r2SCAN run on ZnCd2WN4 [Pc], -1.5% biaxial strain in the (001) plane finished: mean atomic volume = 14 Å^3/atom
r2SCAN run on BiInS₃ [R3c] finished: relative permittivity εr (electronic contribution, averaged over directions) = 9.541, polarization-averaged long-wavelength refractive index = 3.089